Computed values

We ran GGA-PBE on YScIn2N4 [Pmm2, no. 25] and found that its shear modulus (Hill average) is 89.75 GPa, its Young's modulus (Hill average) is 227.8 GPa, its Poisson's ratio (Hill average) is 0.269, its longitudinal speed of sound in a polycrystal is 6.536 km/s, its transverse speed of sound in a polycrystal is 3.675 km/s and its elastic Debye temperature is 516.4 K.
When GaAl4As3Sb2 [R3m, no. 160] is calculated with PET-OMat-S (machine-learned potential), the shear modulus (Hill average) is 33.51 GPa and the Young's modulus (Hill average) is 84.10 GPa.
When In2Ga3AlAs3P3 [Cm, no. 8] is calculated with GFN1-xTB (tight binding), the shear modulus (Hill average) is 29.65 GPa, the Young's modulus (Hill average) is 77.30 GPa, the highest zone-centre vibration of the computed cell is 404.8 cm⁻¹, the Poisson's ratio (Hill average) is 0.303, the Vickers hardness (empirical estimate) is 4.478 GPa and the longitudinal speed of sound in a polycrystal is 4.775 km/s.
We ran r2SCAN+D4 on CdHg3STe3 [Pmm2] and found that its shear modulus (Hill average) is 13.01 GPa, its Young's modulus (Hill average) is 35.60 GPa, its Poisson's ratio (Hill average) is 0.368, its longitudinal speed of sound in a polycrystal is 2.939 km/s, its transverse speed of sound in a polycrystal is 1.344 km/s and its elastic Debye temperature is 141.3 K.
When Ti3PdSi4 [Pm] is calculated with MACE-MPA-0 (machine-learned potential), the shear modulus (Hill average) is 46.44 GPa, the Young's modulus (Hill average) is 123.7 GPa and the Poisson's ratio (Hill average) is 0.332.
We ran PET-MAD-S 1.6+D3(BJ) (machine-learned potential) on Ge2Hf3SiN8 [Pm, no. 6] and found that its shear modulus (Hill average) is 33.45 GPa, its Young's modulus (Hill average) is 93.67 GPa, its highest zone-centre vibration of the computed cell is 977.3 cm⁻¹, its Poisson's ratio (Hill average) is 0.400, its longitudinal speed of sound in a polycrystal is 5.359 km/s and its transverse speed of sound in a polycrystal is 2.188 km/s.
When CdAl2O4 [Cmcm, no. 63] is calculated with SevenNet-0 (machine-learned potential), the shear modulus (Hill average) is 60.70 GPa, the Young's modulus (Hill average) is 163.9 GPa, the highest zone-centre vibration of the computed cell is 690.5 cm⁻¹, the Poisson's ratio (Hill average) is 0.350, the longitudinal speed of sound in a polycrystal is 6.864 km/s and the transverse speed of sound in a polycrystal is 3.298 km/s.
When zinc-blende SiGe is calculated with r2SCAN meta-GGA, the shear modulus (Hill average) is 62.86 GPa, the Young's modulus (Hill average) is 151.2 GPa, the energy of mixing from Si and Ge in the Fd-3m structure is 22.53 meV/atom, the Poisson's ratio (Hill average) is 0.203, the longitudinal speed of sound in a polycrystal is 6.581 km/s and the transverse speed of sound in a polycrystal is 4.017 km/s.
When ZrTaNb4N6 [Cm] is calculated with PET-MAD-S 1.6 (machine-learned potential), the shear modulus (Hill average) is 205.7 GPa, the Young's modulus (Hill average) is 485.2 GPa, the highest zone-centre vibration of the computed cell is 589.3 cm⁻¹, the energy of mixing from TaNb2N3 and ZrNb2N3 in the Amm2 structure is -8.848 meV/atom, the Poisson's ratio (Hill average) is 0.179 and the longitudinal speed of sound in a polycrystal is 7.635 km/s.
We ran MACE-MPA-0+D3(BJ) (machine-learned potential) on NaLiN2O6 [R-3, no. 148] and found that its shear modulus (Hill average) is 20.53 GPa, its Young's modulus (Hill average) is 52.45 GPa, its highest zone-centre vibration of the computed cell is 1353 cm⁻¹, its energy of mixing from NaNO3 and LiNO3 in the R-3c structure is 2.769 meV/atom, its Poisson's ratio (Hill average) is 0.277 and its longitudinal speed of sound in a polycrystal is 5.404 km/s.
We ran PET-MAD-S 1.6+D3(BJ) (machine-learned potential) on Bi2Sb2Se3TeS2 [Pm, no. 6] and found that its shear modulus (Hill average) is 18.44 GPa, its Young's modulus (Hill average) is 46.92 GPa, its highest zone-centre vibration of the computed cell is 254.7 cm⁻¹, its energy of mixing from Bi2Sb2Se3Te3 and Bi2Sb2Se3S3 in the R3m structure is 4.742 meV/atom and its Poisson's ratio (Hill average) is 0.272.
We ran MACE-MPA-0 (machine-learned potential) on CrTiZrN3 [Imm2, no. 44] and found that its shear modulus (Hill average) is 93.06 GPa, its Young's modulus (Hill average) is 245.1 GPa, its Poisson's ratio (Hill average) is 0.317, its longitudinal speed of sound in a polycrystal is 7.402 km/s, its transverse speed of sound in a polycrystal is 3.834 km/s and its elastic Debye temperature is 589.4 K.
We ran GGA-PBEsol on BaSrF4 [R-3m, no. 166] and found that its shear modulus (Hill average) is 30.14 GPa, its Young's modulus (Hill average) is 79.07 GPa, its elastic constant C11 is 107.9 GPa, its elastic constant C12 is 52.05 GPa and its elastic constant C13 is 50.19 GPa.
When RuNiSi2 [P21, no. 4] is calculated with GGA-PBEsol (remark: doubtful), the shear modulus (Hill average) is 103.7 GPa, the Young's modulus (Hill average) is 270.8 GPa, the Poisson's ratio (Hill average) is 0.305, the longitudinal speed of sound in a polycrystal is 7.027 km/s, the transverse speed of sound in a polycrystal is 3.720 km/s and the elastic Debye temperature is 541.3 K.
We ran PET-OMat-S (machine-learned potential) on Hf2ZrTi2N5 [R-3m, no. 166] and found that its shear modulus (Hill average) is 143.2 GPa, its Young's modulus (Hill average) is 360.6 GPa, its elastic constant C11 is 424.4 GPa, its elastic constant C12 is 143.1 GPa, its elastic constant C13 is 173.2 GPa and its elastic constant C33 is 413.2 GPa.
We ran PET-OMat-S (machine-learned potential) on ScTaC2 [R-3m] and found that its shear modulus (Hill average) is 172.0 GPa, its Young's modulus (Hill average) is 413.3 GPa, its elastic constant C11 is 471.2 GPa, its elastic constant C12 is 113.7 GPa, its elastic constant C13 is 120.6 GPa and its elastic constant C33 is 426.8 GPa.
We ran SevenNet-0 (machine-learned potential) on Ni3Au2 [R-3m, no. 166] and found that its shear modulus (Hill average) is 25.95 GPa, its Young's modulus (Hill average) is 73.77 GPa, its elastic constant C11 is 215.7 GPa, its elastic constant C12 is 156.2 GPa, its elastic constant C13 is 116.7 GPa and its elastic constant C33 is 206.4 GPa.
When In4GaAlAs5P [Cm] is calculated with PET-OMAD-S (machine-learned potential), the shear modulus (Hill average) is 28.93 GPa, the Young's modulus (Hill average) is 74.71 GPa, the highest zone-centre vibration of the computed cell is 331.8 cm⁻¹, the energy of mixing from In4GaAlAs6 and In4GaAlP6 in the Cm structure is 3.601 meV/atom, the Poisson's ratio (Hill average) is 0.291 and the Vickers hardness (empirical estimate) is 4.368 GPa.
When HfZrGe2O8 [Cm, no. 8] is calculated with MACE-MPA-0 (machine-learned potential), the shear modulus (Hill average) is 25.41 GPa, the Young's modulus (Hill average) is 71.73 GPa, the highest zone-centre vibration of the computed cell is 853.5 cm⁻¹, the energy of mixing from ZrGeO4 and HfGeO4 in the C2/m structure is 0.603 meV/atom, the Poisson's ratio (Hill average) is 0.411 and the longitudinal speed of sound in a polycrystal is 5.464 km/s.
When SnSi3C4 [P-43m, no. 215] is calculated with MACE-MPA-0+D3(BJ) (machine-learned potential), the shear modulus (Hill average) is 114.9 GPa, the Young's modulus (Hill average) is 285.5 GPa, the highest zone-centre vibration of the computed cell is 807.0 cm⁻¹, the energy of mixing from SiC and SnC in the F-43m structure is 83.30 meV/atom, the Poisson's ratio (Hill average) is 0.242 and the Vickers hardness (empirical estimate) is 17.36 GPa.
We ran PET-OMAD-S (machine-learned potential) on B3C6P2N [P1, no. 1] and found that its shear modulus (Hill average) is 281.4 GPa, its Young's modulus (Hill average) is 634.3 GPa, its highest zone-centre vibration of the computed cell is 1123 cm⁻¹ and its energy of mixing from BC2N and BC2P in the Pmm2 structure is 105.6 meV/atom.
When AgAl5 [C2/m, no. 12] is calculated with EAM (force field), the shear modulus (Hill average) is 27.21 GPa, the Young's modulus (Hill average) is 74.21 GPa, the Poisson's ratio (Hill average) is 0.364, the longitudinal speed of sound in a polycrystal is 5.611 km/s, the transverse speed of sound in a polycrystal is 2.596 km/s and the elastic Debye temperature is 341.0 K.
When ZnCd3S4 [P-43m, no. 215] is calculated with Stillinger-Weber (force field), the shear modulus (Hill average) is 38.56 GPa, the Young's modulus (Hill average) is 96.48 GPa, the energy of mixing from CdS and ZnS in the F-43m structure is 16.88 meV/atom, the Poisson's ratio (Hill average) is 0.251, the longitudinal speed of sound in a polycrystal is 4.978 km/s and the transverse speed of sound in a polycrystal is 2.870 km/s.
We ran GGA-PBE on In2Ga2SbP3 [Cmm2] and found that its shear modulus (Hill average) is 32.65 GPa, its Young's modulus (Hill average) is 82.29 GPa, its highest zone-centre vibration of the computed cell is 307.6 cm⁻¹, its energy of mixing from In4SbP3 and Ga4SbP3 in the P-43m structure is 20.99 meV/atom, its Poisson's ratio (Hill average) is 0.260 and its Vickers hardness (empirical estimate) is 4.930 GPa.